| Crystal | Case | Theory | Remark | ΔH(298 K) relative to separated reactants [kJ/mol] |
|---|---|---|---|---|
| reactant complex of the gas-phase abstraction Ru(dmpd)2 + OH → Ru(CH3C(CH2)CHC(CH2)CH2)(dmpd) + H2O | doublet; dmpd: 2,4-dimethylpentadienyl | PBE0-D3(BJ)//ωB97X-D3(BJ) | not checked against measurements | -103.6 |
| reactant complex of the gas-phase abstraction Rh(acac)(cod) + OH → Rh(CH3C(O)CHC(CH2)O)(cod) + H2O | doublet; acac: acetylacetonate, cod: 1,5-cyclooctadiene | PBE0-D3(BJ)//ωB97X-D3(BJ) | not checked against measurements | -128.9 |